First-principles data

Mn2FeF8 [I-42m] by r2SCAN+U -> V/N 11.2 Å³/atom
Mn3Co [Cmcm] by r²SCAN -> magnetic moment at the Co site 1.55 μB
Eu3SbO6 [R-3], 121Sb Mössbauer spectrum by r²SCAN -> average isomer shift relative to InSb 7.53 mm/s
Ga2PbAt6 [R3] by r2SCAN+rVV10 -> average volume of gallium atoms by Bader partitioning 19.0 Å3, average volume of lead atoms by Bader partitioning 29.1 Å3, average volume of astatine atoms by Bader partitioning 52.9 Å3
C15 HoPt2 by r²SCAN -> interband ε2 at 3 eV 14, interband ε2 at 5 eV 6.1
SrPdIn2 [Cmcm] by r²SCAN -> wavelength of the dip in R(λ) 610 nm, dip reflectivity R_dip 50 %
SrPdGa6 [P4/mmm] by r²SCAN -> ħω_p 5.79 eV, root-mean-square Fermi velocity 9.73 ×10⁵ m/s, resistivity–mean free path product (ρλ) 14.7 ×10⁻¹⁶ Ω m², lowest free-carrier plasma energy 3.75 eV, Drude plasma energy (maximum over directions) 6.58 eV, resistivity scaling figure of merit ρλ for the best axis 11.4 ×10⁻¹⁶ Ω m²
Ta2RuRh [C2/m] by r²SCAN -> EFG Vzz (Ru) -3.12 ×10²¹ V/m², asymmetry parameter η of the Ru EFG tensor 0.87, Ru NQCC (absolute value) 34.7 MHz, highest ν_NQR(Ru) 9.38 MHz, EFG Vzz (Rh) -5.67 ×10²¹ V/m², asymmetry parameter η of the Rh EFG tensor 0.05